compound, symmetry, case, method, remark, defect formation energy [eV]
HgIr2O6, "P-31m, No. 162", "neutral native oxygen interstitial (O_{i}), 27-atom cell, from the pure elements", DFT (PBEsol), doubtful, 1.25
Zn8S3Se3Te2, P3m1, "neutral Se-on-Te antisite (site 1 of 2), 48-atom cell, from the pure elements", DFT (r2SCAN), -, -0.86
InAsS3, -, "neutral arsenic antisite on the sulfur site (As_{S}) (next to 2 As and 1 In) in a sheet, 20-atom cell, from the pure elements", mBEEF, doubtful: it includes the strain energy of another functional's geometry, 1.16
Al5InP2Sb4, "P1, No. 1", "neutral phosphorus vacancy (V_{P}) (next to 3 Al and 1 In), 36-atom cell, from the pure elements", hybrid DFT (HSE06), doubtful: it includes the strain energy of another functional's geometry, 3.52